Computed values

## wurtzite GaN (space group P6$_{3}$mc), pair made of a substitutional Sn impurity at the Ga site and a substitutional Mn impurity at the Ga site
DFT-r2SCAN results
binding energy E$_{b}$ (Mn$_{Ga}^{1+}$ + Sn$_{Ga}^{1+}$ → (Mn$_{Ga}$–Sn$_{Ga}$)$^{2+}$, energy cost of separating the pair): -0.37 eV
binding energy E$_{b}$ (Mn$_{Ga}^{0}$ + Sn$_{Ga}^{1+}$ → (Mn$_{Ga}$–Sn$_{Ga}$)$^{1+}$, energy cost of separating the pair): 0.08 eV
binding energy E$_{b}$ (Mn$_{Ga}^{1-}$ + Sn$_{Ga}^{1+}$ → (Mn$_{Ga}$–Sn$_{Ga}$)$^{0}$, energy cost of separating the pair): 0.47 eV

## Zn2GeSiP4 (space group I-4), Al on Si's site, in the growth that favours it most
r2SCAN with HSE06 band edges results
defect formation enthalpy with the Fermi energy at midgap: 0.09 eV

## CoPdTe$_{4}$ (space group P2/m)
r2SCAN+rVV10 results
basal spacing of the crystal: 5.30 angstrom
closest atomic contact between neighboring layers: 3.32 angstrom

## KMnHP$_{3}$O$_{10}$ (space group C2/c), (10-1) face, top layer O (out of PO), then P (out of PO) and 2 O, from the bulk band edges
DFT-HSE06 results
electron affinity χ: 6.08 eV

## Lu$_{1.25}$Y$_{3.75}$Ge$_{3}$ (space group P6$_{3}$/mcm), random alloy
DFT-r2SCAN results
V/N: 24.6 Å³ per atom

## La$_{2}$Bi (space group I4/mmm), (101) face, top layer La, then La and Bi
r2SCAN+rVV10 results
workfunction: 2.79 eV

## HfZrO$_{4}$ (space group Pc), pair made of a substitutional Ti impurity at the Hf site and a substitutional Sr impurity at the Hf site, ordered alloy phase
DFT-r2SCAN results
trap level E$_{t}$ − E$_{v}$ (2-/3-): 3.79 eV
trap level E$_{t}$ − E$_{v}$ (3-/4-): 4.46 eV

## HfO$_{0.148}$Se$_{1.852}$ (space group P-3m1), random alloy
DFT-HSE06 results
remark: The cell didn't keep the structure that is given, since its atoms moved up to 0.9 Å from their sites, so its values are those of a distorted form
band gap from the valence band maximum to the conduction band edge at M: 1.43 eV

## TiAl$_{3}$ (space group I4/mmm), dilute La solute
DFT-r2SCAN results
remark: it replaces Ti
ΔH$_{soln}$ (at solute saturation): 2.56 eV
volume change: 23.3 Å³ per solute atom

## Sr$_{2}$MgAu$_{4}$Al$_{3}$ (space group P-4m2), (112) face, top layer Al, then Au
DFT-r2SCAN results
workfunction: 3.53 eV

## Li2ZnSnSe4 (space group Pc), Cr on Sn's site, in the growth that favours it most
r2SCAN with HSE06 band edges results
charge-state +2 formation energy (E$_{F}$ at the VB maximum): 1.16 eV
charge-state +1 formation energy (E$_{F}$ at the VB maximum): 0.98 eV
charge-state 0 formation energy (E$_{F}$ at the VB maximum): 1.26 eV
charge-state -1 formation energy (E$_{F}$ at the VB maximum): 2.95 eV
charge-state -2 formation energy (E$_{F}$ at the VB maximum): 5.60 eV

## Zn$_{2}$SiO$_{4}$ phase II, Zn vacancy
DFT-HSE06 results
trap level E$_{t}$ − E$_{v}$ (1-/2-): 1.55 eV
trap depth E$_{c}$ − E$_{t}$ (1-/2-): 3.18 eV